With r2SCAN+U+rVV10, we obtain for Tl2CaMnI6 (R3, no. 146) a max. atomic-sphere spin moment ms of 4.62 μB.
With DFT (r2SCAN), we obtain for GdPd2Si2 (I4/mmm, no. 139) a max. atomic-sphere spin moment ms of 7.11 μB.
With r2SCAN+U+rVV10, we obtain for NiCo3O8 (R-3m, no. 166) a max. atomic-sphere spin moment ms of 1.04 μB.
With r2SCAN+U, we obtain for CaMnO3 (Imma) a max. atomic-sphere spin moment ms of 2.52 μB, a mean spin-splitting energy over the uppermost 1 eV of the occupied bands of 0.051 eV, an average spin splitting within 1 eV above the conduction band minimum of 0.021 eV and an energy change from the most favourable altermagnetic order to the most favourable competing order of 1.3 meV per magnetic atom. Experiment gives CaMnO3 (perovskite, Pnma) an ordered moment of 2.6 μB (for Mn, neutron diffraction).
With r2SCAN+U, we obtain for La3NpO6Cl3 (P63/m, no. 176) a max. atomic-sphere spin moment ms of 1.04 μB.
With DFT (r2SCAN), we obtain for Ra2BiAmO6 (C2/m) a max. atomic-sphere spin moment ms of 4.24 μB.
With DFT (r2SCAN), we obtain for Ca2FeAgN (P4/mmm, no. 123) a max. atomic-sphere spin moment ms of 2.26 μB.
Calculations on Mg2NbVO6 (R3) with r2SCAN+U yield a max. atomic-sphere spin moment ms of 1.50 μB.
With r2SCAN+U, we obtain for PbCuCoF6 (C2/c, no. 15) a max. atomic-sphere spin moment ms of 2.62 μB.
With DFT (r2SCAN), we obtain for Nb2Fe3Ge (P63/mmc) a max. atomic-sphere spin moment ms of 2.45 μB and an energy change from the most favourable altermagnetic order to the most favourable competing order of -248 meV per magnetic atom.
Calculations on RbLiOsBr6 (P312, no. 149) with r2SCAN+rVV10 yield a max. atomic-sphere spin moment ms of 1.26 μB.
Calculations on MnRh6Sn (P4/mmm, no. 123) with DFT (r2SCAN) yield a max. atomic-sphere spin moment ms of 3.63 μB.
With DFT (r2SCAN), we obtain for ScAm2NbO6 (P21/c, no. 14) a max. atomic-sphere spin moment ms of 5.99 μB and an energy change from the most favourable altermagnetic order to the most favourable competing order of -21 meV per magnetic atom.
With r2SCAN+rVV10, we obtain for MnInZrTe3 (Cmcm, no. 63) a max. atomic-sphere spin moment ms of 4.03 μB.
Calculations on Hf2FeCoIr2Al2 (P-4m2, no. 115) with DFT (r2SCAN) yield a max. atomic-sphere spin moment ms of 1.41 μB.
With r2SCAN+U, we obtain for Na2NpVO6 (C2/m, no. 12) a max. atomic-sphere spin moment ms of 0.99 μB.